formula & space group & system & functional & remark & result \\
\hline
CuAu-type MgIn (110) surface & - & 4.6 Å film & DFT-LDA & doubtful: the k-mesh, or the interpolation on it, may be too coarse & average DOS within approximately ±0.2 eV of the Fermi level 0.499 states/eV per atom \\
Be3Ni & I4/mmm & (100) surface, 9.4 Å film & GGA-PBEsol & - & average DOS within approximately ±0.2 eV of the Fermi level 0.296 states/eV per atom \\
BaHfCCl (11$\bar{2}$0) surface & R3m, rhombohedral & 5.4 Å film & GGA-PBE & - & average DOS within approximately ±0.2 eV of the Fermi level 0.373 states/eV per atom \\
Mg5Ge & R32 & (10-10) surface, 9.4 Å film & GGA-PBE & - & average DOS within approximately ±0.2 eV of the Fermi level 0.406 states/eV per atom \\
Ti$_4$NbN$_5$ (001) surface & Immm, orthorhombic & 15.0 Å film & DFT-LDA & - & average DOS within approximately ±0.2 eV of the Fermi level 0.419 states/eV per atom \\
Li$_3$InGa & R3m, rhombohedral & - & GGA-PBE & - & average DOS within approximately ±0.2 eV of the Fermi level 0.198 states/eV per atom \\
LaNiBN & P4/nmm & - & GGA-PBE & - & average DOS within approximately ±0.2 eV of the Fermi level 0.453 states/eV per atom \\
WMo4 & C2/m & - & BLYP & - & average DOS within approximately ±0.2 eV of the Fermi level 0.648 states/eV per atom \\
ε-tantalum(III) nitride (10$\bar{1}$0) surface & P$\bar{6}$2m, hexagonal & 15.1 Å film & GGA-PBE & - & average DOS within approximately ±0.2 eV of the Fermi level 0.367 states/eV per atom \\
LiLaVO4 & P4/nmm & (100) surface, 7.6 Å film & GGA-PBE & - & average DOS within approximately ±0.2 eV of the Fermi level 0.311 states/eV per atom; maximum spin magnetic moment on a single atom 0.739 μ_B \\
TiRhCoAl & P4mm & - & GGA-PBEsol & - & average DOS within approximately ±0.2 eV of the Fermi level 0.631 states/eV per atom; average Fermi velocity 2.517 10⁵ m/s; Voigt–Reuss–Hill shear modulus 74.71 GPa; Young's modulus (Voigt–Reuss–Hill average) 199.5 GPa; C$_{11}$ 258.1 GPa; C$_{12}$ 186.1 GPa \\
Ti2ZrCN2 & P3m1 & - & r²SCAN & - & average DOS within approximately ±0.2 eV of the Fermi level 0.358 states/eV per atom \\